Crystal & Functional & Remark & Energy difference between substitutional Sn and the most stable state of Sn there [eV] & E(Sn_Mo + V_Mo pair) − E(most stable Sn state there) [eV] \\
\hline
bulk diffusion of Sn in Mo & RPBE & the same calculation in r2SCAN missed its lab check & 0.00 & 2.14 \\